CoCrSe$_3$ [Cmc2$_1$, No. 36] by r2SCAN meta-GGA -> states at the Fermi level per eV per atom of its element (Co 3d) 0.64, states at the Fermi level per eV per atom of its element (Cr 3d) 0.24, states at the Fermi level per eV per atom of its element (Se 4p) 0.30
La$_2$Ag$_5$Al$_3$ [P-4m2, No. 115] by r2SCAN meta-GGA -> states at the Fermi level per eV per atom of its element (La 5d) 1.38, states at the Fermi level per eV per atom of its element (La 4f) 0.10, states at the Fermi level per eV per atom of its element (Ag 4d) 0.067, states at the Fermi level per eV per atom of its element (Al 3p) 0.38